DFT results

Within ωB97M-V//ωB97X-D3(BJ), the gas-phase dissociation Ge(SiCl3)Cl3 → Ge(SiCl3)Cl2 + Cl (remark: not checked against measurements) is found to have a D_0 of 3.82 eV.
a-HfO2/a-InGaZn4O7 interface with a nearby oxygen vacancy (2.7 Å into the amorphous InGaZn4O7 from interface 1, total charge 0, reaction: the O vacancy + H2 → 2 H on its cations) was studied in HSE06 + transition-state theory with a kT/h prefactor (remark: one path at one site in one model; may include a change elsewhere in the stack; not checked against measurements), where its log10(k_rev/s⁻¹) with zero-point energy correction at 125 °C equals -2.4 and its log10(k_rev/s⁻¹) with zero-point energy correction at 400 °C equals 4.1.
Within transition-state theory on r²SCAN+rVV10, the reaction FC6H4NH2 → C6H5FN* + H* (by N-H scission, opening one of the surface's Si-N bonds) on amorphous Si3N4 surface with 4.3 NH2 nm⁻² and 4.3 NH nm⁻² (1.16 nm² cell, gas at 10 Pa) (remark: this method missed its lab check on sticking probabilities; a lower path may exist; its edge-sharing tetrahedra may be unusually reactive; one patch of a glass that a learned potential made; the adsorbed and transition states count from slightly different forms of the surface; the product can fall back, so it assumes a further step that takes 1 s; the slab has a lower form) is found to have a log10 of the net rate per site in s⁻¹ at 150 °C, for this reaction in the absence of competing ones of -9.0, a log10 of the net rate per site in s⁻¹ at 250 °C, for this reaction in the absence of competing ones of -7.9, a log10 of the net rate per site in s⁻¹ at 350 °C, for this reaction in the absence of competing ones of -8.7 and a log10 of the net rate per site in s⁻¹ at 450 °C, for this reaction in the absence of competing ones of -9.4.
the gas-phase DEA pathway of SiH2(CO) with SiH2⁻ as the ionic fragment and CO as the neutral fragment was studied in r²SCAN-D4//ωB97X-D3(BJ) (remark: not checked against measurements), where its thermochemical threshold at 0 K equals 0.13 eV.
Within r²SCAN+rVV10, a free-standing (110) film of 8 cation layers cut from monoclinic (P21/c) HfO2 (with 4 H2O taken up on each face per 38 Å² cell) (remark: not checked against measurements; some molecules are loosely bound and turn easily; sensitive to the arrangement of H; the k-mesh can miss a band edge) is found to have a mean electron affinity χ of the two faces, referenced to the bulk conduction band minimum of 2.12 eV.
Within r²SCAN ΔSCF on r²SCAN+rVV10 geometries, a C atom (bonded to 2 H and 2 C; one of 2 alike) of intact adsorbed tricarbonyl(1,3-cyclohexadiene)ruthenium on bare RuAl(110) (coverage 1.00 per nm²) (remark: not checked against measurements) is found to have an initial-state part of the C 1s shift (relative to C bonded to 2 H and 2 C in gaseous Ru(chd)(CO)3, after adding the adsorbate-free surface's work function) of 0.31 eV.
Within r²SCAN+rVV10, the ligand transfer F* + SiHCl(CH3)2 → H* + SiFCl(CH3)2, which hands H to the added Al atom (originally bonded to 5 F) on α-AlF3(01-12) with one added AlF3 unit (1.92 nm² cell) (remark: not checked against measurements) is found to have a reactant adsorption energy before reaction (negative means binding) of -1.08 eV, a ΔE_rxn (separated reactants → separated products) of 0.28 eV, a reaction energy from the separated reactants to the adsorbed products, before desorption of -1.07 eV and an E_des of the gaseous product of 1.35 eV.
Within r²SCAN, a Cu substitutional on Zn in zinc blende ZnS [#216] (in its lowest form at each charge) (remark: not checked against measurements) is found to have a P_min (q = 0), lowest principal value of the elastic dipole tensor P_ij (P > 0 for expansion) of -3.8 eV, a second-largest principal component of the elastic dipole tensor for charge state 0 (positive if the defect expands the lattice) of -0.7 eV and a maximum eigenvalue of the elastic dipole tensor P_ij for q = 0 (positive = expansive) of -0.7 eV.
an isolated neutral Al–In atom pair (lowest electronic state found, positive if the In end is positive) was studied in scalar-relativistic r²SCAN, where its dipole moment at a separation of 0.5 Å equals 1.09 D, its dipole moment at a separation of 0.6 Å equals 1.95 D, its dipole moment at a separation of 0.7 Å equals 1.72 D, its dipole moment at a separation of 0.8 Å equals 1.03 D, its dipole moment at a separation of 0.9 Å equals 0.22 D and its dipole moment at a separation of 1 Å equals -0.41 D.
Within ωB97M-V/SMD//B3LYP-D4, the second transition state in the aqueous cleavage of the Si-O bond of Si(OH)3-OB(OH)2 (a cluster model of borosilicate glass) by HF2⁻ (3 further explicit waters, etchant at 1 mol/L, associative path; at this point: H transfer) is found to have a Wiberg bond order (WBO) of the silicon–oxygen bond to the leaving group of 0.40, an intrinsic atomic orbital (IAO) charge on the Si center of 1.93 e and an IAO charge on the leaving O of -0.77 e.
Within RPBE, B2 ScAg [Pm-3m] (remark: not checked against measurements) is found to have a squared free-carrier (Drude) plasma energy of 22.6 eV².
NH* + O* → OH* + N* on the silicon-terminated (10-12) surface of NbSi2 was studied in harmonic transition-state theory on rev-vdW-DF2 (remark: this method missed its lab check on barriers; the surface itself rearranges), where its log10(k_f/s⁻¹) at 200 °C, per site at unit coverages equals 2.5, its log10(k_f/s⁻¹) at 300 °C, per site at unit coverages equals 4.3, its log10(k_f/s⁻¹) at 400 °C, per site at unit coverages equals 5.6 and its log10 of the reverse rate coefficient in s⁻¹ per surface site at 300 °C, for unit coverages of the reacting species equals 11.3.
Within B2GP-PLYP-D3(BJ)//ωB97X-D3(BJ), the appearance of I⁺ from gaseous VI4 under electron impact (co-products: VI3 + 2 e⁻) (remark: not checked against measurements; includes a large, rough spin-orbit shift; an electronic state is unsure) is found to have a thermochemical threshold at 0 K of 12.88 eV.
ZrH3(SH)⁺(g) dissociating from its rearranged geometry to ZrH2(SH)(g) and H⁺(g) was studied in ωB97M-V//ωB97X-D3(BJ) (remark: not checked against measurements), where its reaction energy for dissociation at 0 K equals 8.40 eV.
Within r²SCAN+rVV10, a free-standing Hf0.5Zr0.5O2 slab (parent phase: monoclinic P21/c, orientation: (-111), cation layers: 6) (Hf and Zr in alternate planes, 2×1 cell, bare) (remark: not checked against measurements) is found to have a ⟨d_M–O⟩ for surface μ_2-O of 1.98 angstrom, an average net atomic charge (Bader) of surface oxygen with 2 cation neighbors of -1.21 e, a ⟨d_M–O⟩ for surface μ_3-O of 2.14 angstrom, an average net atomic charge (Bader) of surface oxygen with 3 cation neighbors of -1.33 e, a ⟨d_M–O⟩ for surface μ_4-O of 2.19 angstrom and an average net atomic charge (Bader) of surface oxygen with 4 cation neighbors of -1.36 e.
Ru2LaSi2 [#139] (r2SCAN structure) was studied in r²SCAN + Boltzmann transport with a constant mean free path (remark: not checked against measurements), where its three-axis average of the transverse orbital MR at a field-mean free path product of 100 T nm equals 0.55 %, its three-axis average of the transverse orbital MR at a field-mean free path product of 1000 T nm equals 19 %, its orbital Δρ_∥/ρ_0 averaged over three axes at Bℓ = 100 T·nm equals 0.19 % and its orbital Δρ_∥/ρ_0 averaged over three axes at Bℓ = 1000 T·nm equals 3.7 %.